First-principles data

Task: estimate the r²SCAN-D4//ωB97X-D3(BJ) result for the reaction PHCl₂(g) + e⁻ → PCl₂⁺(g) + H⁻(g) + e⁻ (remark: not checked against measurements).
Answer: thermochemical threshold at 0 K 10.90 eV

Q: What does B2GP-PLYP-D3(BJ)//ωB97X-D3(BJ) give for the gas-phase dissociative electron attachment e⁻ + WCpH → WCp + H⁻ (remark: not checked against measurements; a ground state's spin is unsure; a structure keeps a stray imaginary mode)?
A: The thermochemical threshold at 0 K is 3.01 eV.

Q: What does ωB97M-V//ωB97X-D3(BJ) give for the gas-phase dissociative ionization e⁻ + YCl2(NHMe) → YCl2⁺ + NHMe + 2 e⁻ (remark: not checked against measurements)?
A: The thermochemical threshold at 0 K is 10.60 eV.

Task: estimate the B2GP-PLYP-D3(BJ)//ωB97X-D3(BJ) result for the process SeO₂F₂(g) + e⁻ → SeO₂F(g) + F⁺(g) + 2e⁻ (remark: not checked against measurements).
Answer: thermochemical threshold at 0 K 20.68 eV